Computed values

According to r2SCAN+rVV10, SnHgF8 (Cmmm) has a total magnetic moment per atom of 0.0 Bohr magnetons per atom. At the r²SCAN level, Lu4P2S3 (Cm) shows a formation energy per atom of -2.1 eV per atom. According to r²SCAN, Cs2FeGeTe4 (C2) has a formation energy per atom of -0.6 eV per atom. According to GGA-PBE, Al2Zn2Sm (I4/mmm) has a shear modulus of elasticity of 51 GPa and an elastic modulus of 126 GPa. At the r2SCAN+U level, Co2F3 (C2/c) shows a mass per unit volume of 4.97 g/cc and a formation energy ΔE_cp relative to the most competing phases of 417 meV per atom. According to r²SCAN, Zr3CuS6 (R-3) has a total magnetic moment per atom of 0.0 Bohr magnetons per atom. According to r²SCAN, Bi2RbF7 (P-3m1) has an optical dielectric constant calculated with r2SCAN of 2.99. According to r²SCAN, MoTi3B2 (Amm2) has a cell volume per atom of 12 Å^3/atom.